| formula | symmetry | system | functional | result |
|---|---|---|---|---|
| rock-salt MgSe | Fm-3m | - | DFT-LDA | net magnetic moment μ 0.00 μB per atom |
| perovskite-type AgTiO₂F | - | - | DD-RSH-CAM with spin-orbit coupling | calculated band gap 3.62 eV |
| GaAl(BO3)2 | P2/c | neutral O vacancy | DFT (r2SCAN) | net magnetic moment of the vacancy supercell relative to the pristine supercell 0.00 Bohr magnetons |
| K2Ba5Mg4Mn8As12 | I4/mmm | - | r2SCAN+rVV10 | max. atomic moment 3.97 Bohr magnetons; volume magnetization μ0M 0.00 T; magnetic energy difference ΔE = E_other − EFM (lowest-energy other order) -417 meV per magnetic atom |